DFT results

Q: What does HSE06 ΔSCF on r2SCAN+rVV10 geometries give for an O atom (in a molecule with no bond to the surface; bonded to H and O; accepting an H bond from O) of intact adsorbed H2O2 on hydroxylated α-cristobalite SiO2(101) (single silanols, 4.9 OH/nm²) (coverage 0.61 × 10¹⁴ cm⁻²) (remark: not checked against measurements; less sure, as electrons probably drifted into a level that the hole pulls down)?
A: The ΔBE(O 1s) vs. O bonded to H and O in H2O2(g) is 0.10 eV.

Q: What does r2SCAN on HSE06 geometries give for B on Si's site next to N on Si's site in diamond cubic Si (Fd-3m) (charge -1, spin 1/2, about C3v symmetry, nucleus: B with 3 Si at 2.01 Å, part of the defect and with the most spin) (remark: sensitive to the k-mesh)?
A: The ¹¹B nuclear quadrupole coupling eQV_zz/h is 2.48 MHz and the N↑ − N↓ in the atom's Voronoi cell is 0.404 electrons.

Task: estimate the r2SCAN+rVV10 result for CH4 adsorbate on a fluorinated m-ZrO2(-111) slab, 18.0 F atoms/nm² (molecularly adsorbed at 0.75 per nm²) (remark: the surface is metastable, as it has a lower form).
Answer: surface deformation energy 0.01 eV, E_def(adsorbate) 0.00 eV, interaction energy between the distorted adsorbate and distorted surface -0.20 eV, nonlocal dispersion contribution to the adsorption energy -0.13 eV, ΔE_ZPE on adsorption 0.04 eV and maximum harmonic frequency of the adsorbate 3154 cm^-1

Q: What does detailed balance with unit sticking on r2SCAN+rVV10//rev-vdW-DF2 give for HCHO adsorbed on Ir(111) (remark: the same calculation in rev-vdW-DF2 missed its lab check on binding energies; some starts fell apart, so it may be short-lived)?
A: The log10 of the desorption rate constant in s⁻¹ at 200 °C is 4.3, the log10 of the desorption rate constant in s⁻¹ at 300 °C is 6.6 and the log10 of the desorption rate constant in s⁻¹ at 400 °C is 8.1.